Compound & Space group & Case & Functional & Remark & Result \\
\hline
rhombohedral Ba₂Pd₆GaAs & R-3m, #166 & neutral Pd vacancy, 30-atom simulation cell & SOGGA & - & density of states within about 0.4 eV of the Fermi energy 0.358 states/eV per atom \\
tetragonal Cd₂SSe & I-42d, #122 & (110)-oriented surface, film thickness 8.4 Å & HSE & - & EA 4.0 eV \\
tetragonal ZrNiGe & P4/nmm, #129 & substitutional Bi impurity at the Ge site, 1 out of 8 & rMS-RPBEl & doubtful: it includes the strain energy of another functional's geometry & substitutional energy 1.7 eV \\
HfNbAg & - & (100) film, about 8 Å thick, with Au for the outermost Ag & r²SCAN & - & density of states within about 0.2 eV of the Fermi energy 0.759 states/eV per atom \\
KBiSSe & R3m & (11-20) surface, 8.3 Å film & WC & - & theoretical direct gap E_g,dir 1.942 eV \\
tetragonal Ti₂PtNiGe₂ & P-4m2, #115 & substitutional As impurity at the Ge site, 1 out of 8 & AM05 & doubtful: it includes the strain energy of another functional's geometry & substitutional energy 0.3 eV \\
cubic ZrRh₃B & Pm-3m, #221 & substitutional Ti impurity at the Zr site, x_Ti = 12.5% & r²SCAN & - & theoretical HOMO-LUMO gap 0.000 eV \\
Sr2Au4ZnGe3 & P-4m2 & - & MS-PBEl & - & density of states within about 0.4 eV of the Fermi energy 0.395 states/eV per atom \\